Calculations on A-type Pr2O3 (P-3m1) with DFT (PBEsol) yield a f-electron excitation energy to the unoccupied bands in the Hubbard-I approximation of 4.7 eV.
With DFT (PBE), we obtain for Ta3Ni (Pm-3n) a mass per unit volume of 15.09 g/cm3, a decomposition energy ΔEd (compound minus competing phases) of 100 meV per atom, an energy of cohesion of 7.37 eV atom⁻¹ and a N(EF) of 0.86 per eV per atom.
With r2SCAN+U fit to orders, we obtain for CoFeF6 (P21/c) a magnon bandwidth W from a fit to the energies of magnetic configurations of 77 meV, a paramagnetic Curie temperature θp by total-energy mapping of magnetic orders of -569 K, a spin-wave speed c from a spin model fitted to the energies of magnetic orderings of 21.5 km/s and a T_N^MF (total-energy mapping) of 552 K.
With r2SCAN+rVV10, we obtain for FeNbS3 (P21/m) a formation energy per atom of -0.9 eV atom⁻¹.
With r2SCAN meta-GGA, we obtain for U4W2Co9B4 (P6/mmm) a net spin moment of 0.2 μB/atom.
With HSE06 hybrid DFT, we obtain for Tl2InGaTe4 (I-42m) a net spin moment of 0.0 μB/atom.
With diffusion Monte Carlo on cohesion (with LDA's fixed nodes), we obtain for LiAlSi4O10 (P2/c) a cohesive energy E_coh from diffusion quantum Monte Carlo of 6.35 eV atom⁻¹.
With DD-r2SCANH, we obtain for K2P4S11 (C2) a calculated band-gap energy of 4.1 eV.
With the RPA on formation and cohesion (on PBEsol's orbitals), we obtain for CuBe (Pm-3m) a formation energy in the random phase approximation of -0.10 eV atom⁻¹ and a cohesive energy E_coh from ACFDT-RPA of 3.30 eV atom⁻¹.
With DFT (PBE), we obtain for Mo2N (dimolybdenum nitride) (Pnnm) a K0 of 294 GPa. In experiments on Mo2N (phase not stated), the bulk modulus is 301 GPa.
Calculations on TiVO4 (P21) with r2SCAN+U (remark: the magnetic order is undecided) yield a net spin moment of 0.2 μB/atom.
With DFT (PBE), we obtain for Ba3TiTe5 (P63/mcm) a site magnetic moment (max.) of 0.50 μ_B, a μ_0M_s of 0.00 T, an absolute value of the spin polarization at EF of 0.0 % and an energetic preference for ferromagnetism over the lowest-lying alternative ordering of -18 meV per magnetic atom.
Calculations on TlCrO3 (Pnma) with r2SCAN+U yield a formation energy per atom of -1.6 eV atom⁻¹.
With PBEsol+DMFT at 600 K with a fixed double counting, paramagnetic, we obtain for MnFePt2 (Pmmm) (double counting: fixed, kelvin: 600) a PM-state E_gap (DMFT) of 0.0 eV, a maximum persistent local magnetic moment along one axis in the paramagnetic state (DMFT) of 3.8 μ_B and a largest equal-time local moment along one axis in DMFT of 3.96 μ_B.
With r2SCAN meta-GGA, we obtain for Lu2BeO4 (Fddd) a volume per atom of 12 Å³/atom.
Calculations on Re3SiAs6 (R-3m) with r2SCAN+rVV10 yield a mass per unit volume of 10.45 g/cm3 and an energy of cohesion of 4.89 eV atom⁻¹.
With r2SCAN meta-GGA, we obtain for MnThF6 (Cmmm) a mass per unit volume of 6.93 g/cm3, a decomposition energy ΔEd (compound minus competing phases) of 56 meV per atom and an energy of cohesion of 5.61 eV atom⁻¹.
With DFT (PBE), we obtain for DyPt2In (Fm-3m) a volume per atom of 20 Å³/atom.
With r2SCAN meta-GGA, we obtain for VRuPd2 (P4/mmm) a formation energy per atom of -0.2 eV atom⁻¹.
With r2SCAN+rVV10, we obtain for CdThV2O8 (I-4m2) a net spin moment of 0.0 μB/atom.
With r2SCAN meta-GGA, we obtain for Hf6Ni8Be15 (Fm-3m) a mass per unit volume of 8.54 g/cm3, a decomposition energy ΔEd (compound minus competing phases) of -11 meV per atom, an energy of cohesion of 4.99 eV atom⁻¹ and a N(EF) of 0.54 per eV per atom.
Calculations on CuSeS (P213) with DFT (PBE) yield a mass per unit volume of 5.37 g/cm3, a decomposition energy ΔEd (compound minus competing phases) of 63 meV per atom, an energy of cohesion of 3.14 eV atom⁻¹ and a N(EF) of 0.57 per eV per atom.
Calculations on AuTeI (P21/c) with r2SCAN+D4 yield a formation energy per atom of -0.1 eV atom⁻¹.
With r2SCAN+U, we obtain for HgUF6 (P42/m) a mass per unit volume of 7.93 g/cm3.